Computed values

Cl replacing Cu at the coincident-site interface formed by Al-terminated θ-CuAl2(001) and Ta-terminated WC-type TaN(0001), area per solute 1.08 nm², supercell with 3:15 surface cells, rotation angle 15°, in-plane strains in TaN of 0.1% and -3.7% by PBEsol (remark: not checked against measurements; an idealized interface, with no sites tried inside the TaN; the solute relaxes over 1 Å off that site) → segregation energy from its most stable form, off the lattice sites beside an empty Cu site, in bulk CuAl2 (negative if bound) (most stable site) -1.75 eV